Simulation summary

When AlNb₂ScB₄ (space group No. 194) is calculated with DFT (r2SCAN), the ρ is 5.39 g cm⁻³, the ΔE vs. competing phases is 49 meV per atom, the energy of cohesion is 6.46 eV atom⁻¹ and the Fermi-level density of states is 0.14 per eV per atom.
When Pd8CuAg5Hg2 (space group C2/m) is calculated with r2SCAN-L, the ρ is 11.68 g cm⁻³ and the Fermi-level density of states is 0.49 per eV per atom.
We ran DFT (r2SCAN) on TiV7C8 (space group Fm-3m) and found that its ρ is 5.75 g cm⁻³, its ΔE vs. competing phases is 63 meV per atom, its energy of cohesion is 6.73 eV atom⁻¹ and its Fermi-level density of states is 0.55 per eV per atom.
When molybdenum ditelluride (space group No. 11) is calculated with r2SCAN+rVV10, the ρ is 7.46 g cm⁻³, the ΔE vs. competing phases is 15 meV per atom, the energy of cohesion is 3.96 eV atom⁻¹ and the Fermi-level density of states is 0.21 per eV per atom. As measured, it has a density of 7.67 g/cm³ (β, monoclinic). As measured, MoTe2 (P63/mmc) has a cohesive energy of 4.05 eV per atom (heats of formation).
When Ag8V7PoF48 (space group C2/m) is calculated with DFT (r2SCAN), the ρ is 3.97 g cm⁻³, the ΔE vs. competing phases is 20 meV per atom and the energy of cohesion is 4.03 eV atom⁻¹.
When NiSc₂As (space group No. 38) is calculated with DFT (r2SCAN), the ρ is 5.26 g cm⁻³, the ΔE vs. competing phases is 36 meV per atom, the energy of cohesion is 4.89 eV atom⁻¹ and the Fermi-level density of states is 0.44 per eV per atom.
When sulvanite-type copper tantalum selenide (space group No. 215) is calculated with r2SCAN+rVV10, the ρ is 6.45 g cm⁻³ and the energy of cohesion is 4.51 eV atom⁻¹.
When FeNi₁₃O₁₄ (space group No. 12) is calculated with r2SCAN+U, the ρ is 6.71 g cm⁻³ and the ΔE vs. competing phases is 11 meV per atom.
We ran DFT (r2SCAN) on Zn₃Ir₃Ni₂ (space group No. 65) and found that its ρ is 14.21 g cm⁻³, its ΔE vs. competing phases is 118 meV per atom, its energy of cohesion is 4.46 eV atom⁻¹ and its Fermi-level density of states is 0.97 per eV per atom.
We ran DFT (r2SCAN) on Ba₃NaSiS₃ (space group No. 50) and found that its ρ is 3.70 g cm⁻³ and its energy of cohesion is 4.40 eV atom⁻¹.
We ran DFT (r2SCAN) on V₆Bi₂Ba₇O₂₅ (space group No. 1) and found that its ρ is 5.63 g cm⁻³, its ΔE vs. competing phases is 52 meV per atom and its energy of cohesion is 5.76 eV atom⁻¹.
When phosphorus trioxide (space group No. 11) is calculated with r2SCAN+rVV10, the ρ is 2.46 g cm⁻³, the ΔE vs. competing phases is 191 meV per atom and the energy of cohesion is 4.75 eV atom⁻¹. As measured, it has a density of 2.135 g/cm³ (monoclinic) and a cohesive energy of 4393.7 kJ/mol (298 K).
When PaCoSi (space group Pnma) is calculated with DFT (r2SCAN), the ρ is 10.28 g cm⁻³, the ΔE vs. competing phases is 13 meV per atom, the energy of cohesion is 5.81 eV atom⁻¹ and the Fermi-level density of states is 0.15 per eV per atom.
When Ge₇As₆ (space group No. 12) is calculated with DFT (r2SCAN), the ρ is 3.80 g cm⁻³, the ΔE vs. competing phases is 27 meV per atom and the energy of cohesion is 3.44 eV atom⁻¹.
When AlMnSi (space group No. 107) is calculated with DFT (r2SCAN), the ρ is 5.13 g cm⁻³, the ΔE vs. competing phases is 30 meV per atom and the energy of cohesion is 4.12 eV atom⁻¹.
We ran r2SCAN+rVV10 on Ni₂SrGe₂ (space group No. 139) (non-spin-polarized) and found that its ρ is 6.63 g cm⁻³, its energy of cohesion is 4.51 eV atom⁻¹ and its Fermi-level density of states is 0.60 per eV per atom.
When hexagonal yttrium oxysulfide (space group No. 164) is calculated with DFT (r2SCAN), the ρ is 4.89 g cm⁻³, the ΔE vs. competing phases is -105 meV per atom and the energy of cohesion is 6.89 eV atom⁻¹. Experiment gives Y2O2S (P-3m1) a density of 4.86 g/cm³ (trigonal, 293 K).
We ran r2SCAN+rVV10 on ScYLu₂C₃ (space group No. 17) and found that its ρ is 7.92 g cm⁻³, its ΔE vs. competing phases is 29 meV per atom and its energy of cohesion is 6.36 eV atom⁻¹.
We ran r2SCAN+rVV10 on ZnRbHTe (space group No. 11) and found that its ρ is 3.93 g cm⁻³, its ΔE vs. competing phases is 49 meV per atom and its energy of cohesion is 2.44 eV atom⁻¹.
We ran DFT (r2SCAN) on PtHf₁₅Ge₁₆ (space group No. 8) and found that its ρ is 11.44 g cm⁻³, its ΔE vs. competing phases is 88 meV per atom, its energy of cohesion is 5.72 eV atom⁻¹ and its Fermi-level density of states is 0.31 per eV per atom.
We ran r2SCAN+rVV10 on Ca7Bi2S10 (space group C2/m) (no spin) and found that its ρ is 3.68 g cm⁻³ and its energy of cohesion is 4.59 eV atom⁻¹.
When tellurium-I (non-spin-polarized) is calculated with r2SCAN+rVV10, the ρ is 6.19 g cm⁻³ and the energy of cohesion is 2.51 eV atom⁻¹. In experiments on Te (P3121), the cohesive energy is 196.7 kJ/mol (standard enthalpy of atomisation). In experiments on Te (hexagonal-rhombohedral, metallic, P3121), the density is 6.24 g/cm³.
When fergusonite gadolinium niobate is calculated with DFT (r2SCAN), the ρ is 6.85 g cm⁻³, the ΔE vs. competing phases is -113 meV per atom and the energy of cohesion is 7.05 eV atom⁻¹.
We ran DFT (r2SCAN) on GaAu (space group No. 194) (non-spin-polarized) and found that its ρ is 11.75 g cm⁻³, its energy of cohesion is 3.26 eV atom⁻¹ and its Fermi-level density of states is 0.315 per eV per atom.